With PBE0-D3(BJ)//ωB97X-D3(BJ), we obtain for the gas-phase dissociative ionization e⁻ + HNsBu2 → NsBu2⁺ (rearranged) + H + 2 e⁻ (parent molecule: di-sec-butylamine) a 0 K thermochemical limit for the reaction of 8.29 eV.

With r2SCAN-D4//ωB97X-D3(BJ), we obtain for the Nb(OH)2 + O⁺ + 2e⁻ channel in the electron ionization of gas-phase NbO(OH)2 (remark: not checked against measurements) a 0 K thermochemical limit for the reaction of 21.09 eV.

With ωB97M-V//ωB97X-D3(BJ), we obtain for the gas-phase dissociative ionization e⁻ + HfCl(OMe)2 → Hf(OMe)2 + Cl⁺ + 2 e⁻ (remark: not checked against measurements) a 0 K thermochemical limit for the reaction of 18.00 eV.

With PBE0-D3(BJ)//ωB97X-D3(BJ), we obtain for the gas-phase dissociative ionization e⁻ + TiCpCl → TiCl + Cp⁺ + 2 e⁻ (remark: not checked against measurements) a 0 K thermochemical limit for the reaction of 12.77 eV.

Calculations on the gas-phase dissociative ionization e⁻ + SiMeI3 → SiI3⁺ + CH3 + 2 e⁻ with PBE0-D3(BJ)//ωB97X-D3(BJ) (remark: not checked against measurements) yield a 0 K thermochemical limit for the reaction of 10.78 eV.

With PBE0-D3(BJ)//ωB97X-D3(BJ), we obtain for the gas-phase ion-pair formation e⁻ + PtO(OH) → PtO⁺ + OH⁻ + e⁻ (remark: not checked against measurements) a 0 K thermochemical limit for the reaction of 11.56 eV.

Calculations on the gas-phase dissociative electron attachment e⁻ + ReO3(OMe) → ReO2(OMe)⁻ + O with r2SCAN-D4//ωB97X-D3(BJ) (remark: not checked against measurements) yield a 0 K thermochemical limit for the reaction of 4.77 eV.

Calculations on the gas-phase dissociative electron attachment e⁻ + 4-NCC6H4NH2 → C7H5N2⁻ (SMILES N#Cc1ccc([NH])cc1) + H (parent molecule: 4-aminobenzonitrile) with CCSD(T)//ωB97X-D3(BJ) (remark: not checked against measurements) yield a 0 K thermochemical limit for the reaction of 1.48 eV.

Calculations on the gas-phase dissociative ionization e⁻ + GaH2(NEtMe) → GaH(NEtMe) + H⁺ + 2 e⁻ with r2SCAN-D4//ωB97X-D3(BJ) (remark: not checked against measurements) yield a 0 K thermochemical limit for the reaction of 16.95 eV.

Calculations on the gas-phase dissociative ionization e⁻ + SnF4(NCMe) → SnF4⁺ + MeCN + 2 e⁻ (NCMe: acetonitrile) with B2GP-PLYP-D3(BJ)//ωB97X-D3(BJ) (remark: not checked against measurements) yield a 0 K thermochemical limit for the reaction of 15.03 eV.

Calculations on the gas-phase dissociative electron attachment e⁻ + Mo(MeCp)(CO)(NO) → Mo(MeCp)(CO)⁻ + NO with B2GP-PLYP-D3(BJ)//ωB97X-D3(BJ) (remark: not checked against measurements; a ground state's spin is unsure; spin-contaminated; an electronic state is unsure) yield a 0 K thermochemical limit for the reaction of 3.28 eV.

With B2GP-PLYP-D3(BJ)//ωB97X-D3(BJ), we obtain for the gas-phase dissociative electron attachment e⁻ + SnMe(OMe)2 → Sn(OMe)2 + CH3⁻ (remark: not checked against measurements) a 0 K thermochemical limit for the reaction of 0.70 eV.